compound	space group	system	theory	remark	principal ²⁷Al hyperfine coupling of smallest magnitude [MHz]	intermediate-magnitude principal value of the ²⁷Al hyperfine tensor [MHz]	aluminum-27 A-tensor principal value with the largest magnitude [MHz]
wurtzite AlN	P63mc	interstitial H next to interstitial N, charge -1, spin 1/2, about Cs symmetry, nucleus: Al with 4 N at 1.76 to 1.92 Å, 1.76 Å from the atom with the most spin	HSE06	this charge is never the stable one; the isotropic part lacks core polarization	-20.7	-28.9	-29.7
theta-Al2O3	-	missing aluminum atom, charge -1, spin 1, on the Al site with 4 O at a mean 1.77 Å, about C2h symmetry, nucleus: Al with 4 O at 1.73 to 1.80 Å, 3.2 Å from the atom with the most spin, mean of 2 alike	HSE06	the isotropic part lacks core polarization	0.37	-0.49	-0.53